First-principles data

r2SCAN+rVV10 run on amorphous Sb59Te23Se18 (remark: a learned potential made the glass; its conductivities tend to be high) finished: Cahill-Watson-Pohl minimum thermal conductivity at T = 300 K = 0.26 W/(m K), high-temperature minimum thermal conductivity (Cahill model) = 0.27 W/(m K), longitudinal wave velocity = 2.36 km s⁻¹, transverse sound velocity = 1.29 km s⁻¹
HSE06 run on amorphous Hf2Si2N2O5, Si_{O} center, mean over sites (remark: this method failed its lab check in oxides; a learned potential made the glass) finished: E(2−/−) - E_VBM = 3.39 eV, E_CBM - E(2−/−) = 1.00 eV, E(0/2+) - E_VBM = 2.59 eV, E_CBM - E(0/2+) = 1.79 eV, E(2−/0) - E_VBM = 3.50 eV, E_CBM - E(2−/0) = 0.88 eV
r2SCAN+rVV10 run on amorphous Si–O–N (36.5 at.% Si, 44.4 at.% O and 19 at.% N) (remark: a learned potential made the glass; the cells have voids; this method failed its lab check; its conductivities tend to be low) finished: κAF at 300 K = 0.981 W/(m K), thermal diffusivity (300 K) = 0.558 mm²/s
r2SCAN with HSE06's shift run on amorphous Sn–In–O (27.6 at.% Sn, 6.9 at.% In and 65.5 at.% O) (remark: a learned potential made the glass) finished: calculated E_Tauc = 2.131 eV, refractive index n at λ = 633 nm = 2.091